Crystal	Space group	Case	Method	Remark	Result
fcc Ir(111) with a thin melt-quenched SiC overlayer	-	45 atoms/nm² layer, averaged over 2 samples, 102 Å² surface cell	r2SCAN meta-GGA	a learned potential made the layer	mean Ir-C bond length between added atoms and the substrate 2.17 Å; mean Ir-Si bond length between added atoms and the substrate 2.45 Å
intermetallic PtSn4	Ccce	r²SCAN geometry, c < a < b setting	r2SCAN+SOC + Boltzmann transport with a constant relaxation time	the same calculation in r2SCAN missed its lab check on Hall coefficients for a constant mean free path; a component's sign depends on the scattering that is assumed	ordinary weak-field Hall coefficient at 295 K (negative if electron-like) (field along a) 2.00 ×10⁻¹⁰ m³/C; ordinary weak-field Hall coefficient at 295 K (negative if electron-like) (field along b) 11.2 ×10⁻¹⁰ m³/C; ordinary weak-field Hall coefficient at 295 K (negative if electron-like) (field along c) 11.8 ×10⁻¹⁰ m³/C; ordinary weak-field Hall coefficient at 295 K (negative if electron-like) (averaged over directions) 8.33 ×10⁻¹⁰ m³/C
amorphous Al2O3 with 7.2×10¹⁴ OH/cm²	-	inhibitor layer of hexafluoroacetylacetone (enol) (bound by Hhfac + OH* → C5HO2F6* + H2O), 1.11 nm² supercell	r2SCAN+rVV10	this method missed its lab check on layers' densities and losses; one patch of a glass that a learned potential made; the slab has a lower form	saturation coverage (until sites run out or further molecules gain over 1.0 eV less than the first) 2.7 molecules per nm²
the aqueous cleavage of the Ga-O bond of Ga(OH)2(H2O)-OZn(OH)(H2O)2 (a cluster model of an oxide of In, Ga, Zn or Sn, such as IGZO or ITO) by OH⁻	-	3 further explicit waters, etchant at 1 mol/L, hydrolysis	ωB97M-V/SMD//B3LYP-D4	this method missed its lab check; includes the metal's uptake of water; the metal may hold too few waters; forms with a further bridge, which can be much lower, were left out	Gibbs energy of the reactant complex relative to the separated reactants (25 °C) -30.5 kJ/mol; Gibbs energy of the transition state relative to the separated reactants (Ga-O breaks, 25 °C) 6.7 kJ/mol; Gibbs energy of the product complex relative to the separated reactants (25 °C) -20.6 kJ/mol
interstitial K atom in a-SiOₓ (x = 1.5)	-	ε_F = E_g/2, referenced to the VBM	DD-PBE0 on r2SCAN geometries	not checked against measurements; the glass is a bond-switching model	most stable charge state 1 e
amorphous InGaZnO4 of low density (5.53 g/cm³)	-	In atom (neighbours O at 2.06, 2.19, 2.27 and 2.30 Å; nearest metal In at 3.19 Å; 2.27 Å from the defect) with the most spin in its sphere at an O vacancy (charge +1; the missing O was bonded to 1 In, 1 Ga and 1 Zn; nearest metals In at 2.3 Å, Zn at 2.3 Å, Ga at 2.6 Å, Zn at 3.2 Å and Zn at 3.4 Å)	LAK on r2SCAN geometries	not checked against measurements; a learned potential made the glass; it may ionize in a larger cell; the isotropic part lacks core polarization	isotropic ¹¹⁵In hyperfine coupling 5472 MHz; principal ¹¹⁵In hyperfine value (smallest in size) 5384 MHz; principal ¹¹⁵In hyperfine value (middle in size) 5395 MHz; principal ¹¹⁵In hyperfine value (largest in size) 5637 MHz
F/Mo(110) with 7.2 F atoms nm⁻² adsorbed on the originally clean surface	-	0.84 nm² surface cell	r2SCAN+rVV10	-	mean Bader charge before the modification (surface Mo bonded to 1 F of the added atoms) -0.07 e; mean Bader charge after the modification (surface Mo bonded to 1 F of the added atoms) 0.22 e; mean length of the intact back bonds to Mo before the modification (surface Mo bonded to 1 F of the added atoms) 2.695 Å; mean length of the intact back bonds to Mo after the modification (surface Mo bonded to 1 F of the added atoms) 2.700 Å
hydroxylated (-111) surface of monoclinic HfO2 with 2.3 terminal OH/nm² and 2.3 bridging OH/nm²	-	band of the skeletal bend at Hf bonded to five O (mixed with the Hf-O stretch of O bonded to C and two Hf; the lower in wavenumber of 2 such; 2 modes per cell) at the reacting site after the step O-H* + Hf(OMe)4 → O-Hf(OMe)3* + MeOH, cell area 1.3 nm²	r2SCAN+rVV10	the product may have lower forms; less sure, as it couples to atoms that were held	share of the named motion in the band 44 %
OH-terminated α-cristobalite SiO2(101) with 4.9 single Si-OH groups per nm²	-	band of the torsion of OH bonded to Mo (one mode per cell) at the reacting site after the step O-MoCl4* + H2O → O-MoCl3(OH)* + HCl (earlier: MoCl5 binds at O-H and loses Cl as HCl), cell area 1.6 nm²	DFT (PBEsol)	not checked against measurements; the product may have lower forms; less sure, as it couples to atoms that were held	infrared intensity (per cell, field normal to the surface) 54 km/mol
Cu2O(100) model of the Cu native oxide, with 5.6 bridging OH sites per nm²	-	reaction O-H* + Ru(EtCp)2 → O-Ru(EtCp)* + EtCpH (Ru(EtCp)2 = bis(ethylcyclopentadienyl)ruthenium), 1.43 nm² supercell	optB88-vdW//r2SCAN+rVV10	r2SCAN+rVV10 missed its lab check on barriers	activation barrier (from the adsorbed state) 2.20 eV; transition-state energy (relative to the separated reactants) 1.03 eV
Ti(CH3)2Cp2 adsorbed on Al-terminated Al3Ti(110)	-	-	rev-vdW-DF2	this method missed its lab check on binding energies; some starts fell apart, so it may be short-lived	harmonic free energy of adsorption at 10 Pa (200 °C) 0.69 eV; harmonic free energy of adsorption at 10 Pa (300 °C) 0.96 eV; harmonic free energy of adsorption at 10 Pa (400 °C) 1.22 eV
hydroxylated wz-ZnO(0001) (5.6 μ-OH nm⁻²)	-	surface Zn atom (bonded to 3 O, and to Cl of the adsorbate; 1.3 Å below the adsorbate-free surface's top heavy atom) beside reacted SiMe3Cl (split into C3H9Si (on O) and Cl (on Zn)), at a coverage of 0.92/nm²	PBEsol ΔSCF on r2SCAN+rVV10 geometries	its lab check passed, but had no case like this; the slab has an unscreened polarization field; the slab's own field lowers the top's lines by roughly 0.2 eV against the substrate's; other products may be lower	core-level Zn 2p3/2 binding-energy shift (relative to the substrate's own line) 0.32 eV
aqueous-phase Ge-O bond scission by HCl in the SiGe oxide model cluster Ge(OH)3-OSiH3	-	associative mechanism, 3 additional explicit waters, preformed etchant complex at 1 mol/L	ωB97M-V/SMD//B3LYP-D4	this method missed its lab check	Gibbs energy barrier at 25 °C (largest rise from the reactants or any minimum reached first) 30.3 kJ/mol; log10 of the Eyring rate per bond in s⁻¹ (25 °C, 1 mol/L of preassociated etchant) 7.5
SiCl4 on unpassivated, bare Ir(111)	-	not dissociated, surface concentration 0.98E14 cm-2	r2SCAN+rVV10	at best metastable, as a reacted form is lower in r2SCAN+rVV10	net Bader charge on the adsorbate -0.17 e; work function change on adsorption -0.07 eV
orthorhombic (oIII, Pca2_1) HfO2 with 6.25% of its oxygen sites left vacant without charge compensation	-	0 GPa, relaxed Hf32O60 supercell, single domain, 1-axis on the long axis, 3-axis on the polarization vector as defined from cubic fluorite	HSE06 hybrid DFT	not checked against measurements	elastic constant C11 373 GPa; elastic constant C22 392 GPa; elastic constant C33 355 GPa; elastic constant C23 118 GPa; elastic constant C13 101 GPa; elastic constant C12 139 GPa
the gas-phase dissociative electron attachment e⁻ + HNiPr2 → NiPr2⁻ + H	-	parent molecule: diisopropylamine	CCSD(T)//ωB97X-D3(BJ)	not checked against measurements	thermochemical threshold energy at 0 K 3.16 eV